Simulation summary

wurtzite GaN (P63mc), B on Ga's site next to Fe on Ga's site, in its lowest form at each charge
functional: r2SCAN
remark: not checked against measurements
minimum principal component of the elastic dipole tensor for q = 0 (positive = expansive): -15.8 eV
middle principal value of the elastic dipole tensor P$_{ij}$ at q = 0 (positive = expands the crystal): -15.6 eV
maximum eigenvalue of the elastic dipole tensor P$_{ij}$ for q = 0 (positive = expansive): -14.1 eV

silicon (Si), interstitial Si next to Bi on a lattice site, energetically preferred configuration in each charge state
functional: DD-r2SCAN
minimum eigenvalue of the elastic dipole tensor P(q = +1), electron chemical potential at the VBM (positive for a defect that expands the host): 12.8 eV
second-largest principal value of the elastic dipole tensor P$_{ij}$ at q = +1 with the Fermi level at the valence band edge (positive sign for expansion): 15.4 eV
largest principal value of the elastic dipole tensor in charge state +1 with the Fermi level at the VBM (positive for lattice expansion): 19.5 eV

monoclinic hafnia, O vacancy next to Lu on the Hf site, energetically preferred configuration in each charge state
functional: HSE06
remark: not checked against measurements
minimum eigenvalue of the elastic dipole tensor P(q = +1), electron chemical potential at the VBM (positive for a defect that expands the host): 2.6 eV
second-largest principal value of the elastic dipole tensor P$_{ij}$ at q = +1 with the Fermi level at the valence band edge (positive sign for expansion): 6.0 eV
largest principal value of the elastic dipole tensor in charge state +1 with the Fermi level at the VBM (positive for lattice expansion): 6.8 eV